Computed values

r2SCAN meta-GGA predicts that lithium at the carbon position in 4H-SiC (Wyckoff 2a site, 4-fold coordinated by Si, mean neighbour distance 1.89 Å) (remark: this charge state isn't settled) has a distance between Li and its nearest neighbor C in the +1 charge state of 1.89 Å and a Δr(Li) from the lattice site, q = +1 of 1.76 Å.